{"compound": "Zn₃NF₃", "space_group": "#221", "method": "DFT (PBEsol)", "compression modulus [GPa]": 140}
{"compound": "Mo₃WC₄", "space_group": "#187", "method": "PET-OMAD-S (machine-learned potential)", "compression modulus [GPa]": 334}
{"compound": "CuNa₄RbO₂Se", "space_group": "#123", "method": "MACE-MPA-0 (machine-learned potential)", "compression modulus [GPa]": 36}
{"compound": "Pb₄SnSeTe₄", "space_group": "#12", "method": "PET-OMat-S (machine-learned potential)", "compression modulus [GPa]": 39}
{"compound": "Zn₂Cd₂SSe₃", "space_group": "#156", "method": "DFT (PBEsol)", "compression modulus [GPa]": 60}
{"compound": "Sn₂Pt₂La", "space_group": "#139", "method": "DFT (PBEsol)", "compression modulus [GPa]": 120}
{"compound": "PdAg₂Cu", "space_group": "#139", "method": "PET-MAD-S 1.6 (machine-learned potential)", "compression modulus [GPa]": 117}
{"compound": "Al₂Pt₂NiCa", "space_group": "#65", "method": "DFT (PBEsol)", "compression modulus [GPa]": 137}
{"compound": "Cd₂KCsAs₂", "space_group": "#164", "method": "PET-OMat-S+D3(BJ) (machine-learned potential)", "compression modulus [GPa]": 27}
{"compound": "Ba3SrAu2O4I2", "space_group": "Cm", "method": "MACE-MPA-0 (machine-learned potential)", "compression modulus [GPa]": 40}
{"compound": "AlCdAgTe₃", "space_group": "#8", "method": "DFT (PBEsol)", "compression modulus [GPa]": 46}
{"compound": "RuMo₂Nb₃", "space_group": "#123", "method": "PET-OMAD-S (machine-learned potential)", "compression modulus [GPa]": 215}